formula & space group & case & measured & theory & remark & result \\
\hline
CdHgZn2Se4 & P-42m & - & - & vdW-DF-cx & - & conduction-band effective mass 0.04 m_0 \\
TiO2 & I-4 & on the lattice of GeO2 & unstrained TiO2 (rutile, P42/mnm): highest zone-centre phonon = 826 cm⁻¹ (single crystal, B2g mode) & r2SCAN & without LO-TO splitting & ω$_{max}$(Γ) 954 cm⁻¹ \\
ordered Hf$_{0.25}$Zr$_{0.75}$C & No. 139 & - & - & SG4 & - & ΔH$_{f}$ -0.95 eV/atom \\
Sr2Ir & Fm-3m & - & - & HSE06 & doubtful: it includes the strain energy of another functional's geometry & ΔH$_{f}$ -0.04 eV/atom \\
NbAuLi & Cmme & - & - & HSE06 & without LO-TO splitting & ω$_{max}$(Γ) 353 cm⁻¹ \\
CaLaPtCu & No. 38 & - & - & WC & - & N(E) within ~0.2 eV of E$_{F}$ 0.710 states/eV per atom; avg. Fermi velocity v$_{F}$ 3.711 10⁵ m/s \\
CaLaAgSeTe$_{2}$ & No. 63 & - & - & PET-OMat-S (machine-learned potential) & - & atomic volume 29.7 Å3/atom \\
Sc$_{6}$AlFeO$_{2}$ & No. 225 & - & - & MACE-MPA-0 (machine-learned potential) & doubtful: the cell and its end members may not have kept one structure & Sc$_{3}$AlO–Sc$_{3}$FeO mixing energy (Pm$\bar{3}$m endmembers as reference) 7.018 meV/atom \\